Compound	Space group	Method	Result
La4MgZn2Ga	R-3m, #166	DFT (r2SCAN)	ε2 at 3 eV excluding the intraband (Drude) term 11; ε2 at 5 eV excluding the intraband (Drude) term 4.8
Mg2Pt4Cu3	C2/m, #12	DFT (r2SCAN)	ε2 at 3 eV excluding the intraband (Drude) term 10; ε2 at 5 eV excluding the intraband (Drude) term 5.4
YNiAl4Ge2	R-3m, #166	DFT (r2SCAN)	ε2 at 0.5 eV excluding the intraband (Drude) term 20; ε2 at 0.75 eV excluding the intraband (Drude) term 27; ε2 at 1 eV excluding the intraband (Drude) term 18; ε2 at 1.25 eV excluding the intraband (Drude) term 15; ε2 at 1.5 eV excluding the intraband (Drude) term 14; ε2 at 2 eV excluding the intraband (Drude) term 21
LaYPdGa	Amm2, #38	DFT (r2SCAN)	ε2 at 3 eV excluding the intraband (Drude) term 9.1; ε2 at 5 eV excluding the intraband (Drude) term 5.1